DFT results

formula, case, method, mean distance between bonded scandium and carbon atoms [Å], shortest C···H contact between neighbouring molecules [Å], shortest intermolecular H···H distance [Å], shortest intermolecular C···C distance [Å], shortest Sc···C contact between neighbouring molecules [Å]
solid-phase Sc(C5H5)3, "molecular crystal, space group P212121, 4 formula units per primitive cell, hypothetical packing copied from the Yb analogue", rev-vdW-DF2, 2.577, 2.64, 2.19, 3.37, 4.15